{"compound": "gas-phase dissociation Se(iPr)Cl⁺ → SeCl⁺ + iPr", "method": "ωB97M-V//ωB97X-D3(BJ)", "remark": "not checked against measurements", "dissociation energy D_0 [eV]": 3.35}
{"compound": "the gas-phase dissociation W(O)H⁺ → WO⁺ + H", "method": "ωB97M-V//ωB97X-D3(BJ)", "remark": "not checked against measurements", "dissociation energy D_0 [eV]": 2.80}
{"compound": "gas-phase dissociation GaCl2(OSiMe3)⁻ → GaCl2⁻ + OSiMe3", "method": "ωB97M-V//ωB97X-D3(BJ)", "remark": "not checked against measurements", "dissociation energy D_0 [eV]": 2.96}
{"compound": "bond cleavage in gaseous AlCl2(OSiH3)⁻ yielding AlCl(OSiH3)⁻ and a neutral Cl atom", "method": "ωB97M-V//ωB97X-D3(BJ)", "remark": "not checked against measurements", "dissociation energy D_0 [eV]": 3.85}
{"compound": "fragmentation of gaseous LiI⁺ to Li⁺ and neutral I", "method": "ωB97M-V//ωB97X-D3(BJ)", "remark": "not checked against measurements", "dissociation energy D_0 [eV]": 0.68}
{"compound": "reaction SiH2FI⁺(g) → SiH2I⁺(g) + F(g)", "method": "ωB97M-V//ωB97X-D3(BJ)", "remark": "not checked against measurements", "dissociation energy D_0 [eV]": 4.31}
{"compound": "gas-phase dissociation SiH3(hfac)⁺ (in loosely held pieces) → SiH3 + hfac⁺ (rearranged)", "system": "hfac: hexafluoroacetylacetonato", "method": "ωB97M-V//ωB97X-D3(BJ)", "remark": "not checked against measurements", "dissociation energy D_0 [eV]": 4.94}
{"compound": "bond cleavage in gaseous CCl2Br2⁻ yielding CClBr2⁻ and a neutral Cl atom", "method": "ωB97M-V//ωB97X-D3(BJ)", "remark": "not checked against measurements", "dissociation energy D_0 [eV]": 2.17}
{"compound": "bond cleavage in gaseous CF2BrI⁻ yielding CF2Br⁻ and a neutral I atom", "method": "ωB97M-V//ωB97X-D3(BJ)", "remark": "not checked against measurements", "dissociation energy D_0 [eV]": 1.19}
{"compound": "bond cleavage in gaseous MoCl4(NH2)⁻ yielding MoCl3(NH2)⁻ and a neutral Cl atom", "method": "ωB97M-V//ωB97X-D3(BJ)", "remark": "not checked against measurements", "dissociation energy D_0 [eV]": 3.76}
{"compound": "the gas-phase dissociation GaMe(vinyl)⁺ → GaMe + C2H3⁺", "method": "ωB97M-V//ωB97X-D3(BJ)", "remark": "not checked against measurements", "dissociation energy D_0 [eV]": 4.22}
{"compound": "the gas-phase dissociation Ga(O)Me⁻ → GaO + CH3⁻", "method": "ωB97M-V//ωB97X-D3(BJ)", "remark": "not checked against measurements", "dissociation energy D_0 [eV]": 3.34}
{"compound": "gas-phase dissociation MoEtCl4⁺ (rearranged) → MoCl4⁺ + C2H5", "method": "ωB97M-V//ωB97X-D3(BJ)", "remark": "not checked against measurements", "dissociation energy D_0 [eV]": 2.14}
{"compound": "gas-phase dissociation SiMe3(nPr)⁺ → SiMe2(nPr)⁺ + CH3", "method": "ωB97M-V//ωB97X-D3(BJ)", "remark": "not checked against measurements", "dissociation energy D_0 [eV]": 1.10}
{"compound": "splitting of gaseous IrO⁻ into a neutral iridium atom and a singly charged oxygen anion", "method": "ωB97M-V//ωB97X-D3(BJ)", "remark": "not checked against measurements; includes a large, rough spin-orbit shift", "dissociation energy D_0 [eV]": 4.96}
{"compound": "anion dissociation (ZrCl3(OAc)⁻ → ZrCl2(OAc) + Cl⁻, gas phase)", "method": "ωB97M-V//ωB97X-D3(BJ)", "remark": "not checked against measurements", "dissociation energy D_0 [eV]": 2.45}